DFT results

BeGePAs (R3m), (11-20) surface, 9.5 Å film by DFT (LDA) → E_vac − E_CBM 5.2 eV